With MACE-MPA-0 (machine-learned potential), we obtain for AuNiIn8 [C222] an average volume per atom of 24.4 Å^3/atom.
Calculations on Ca3MgF8 [Cmmm] (-1% biaxial strain in the (010) plane) with PBE yield a theoretical band gap Eg of 6.56 eV.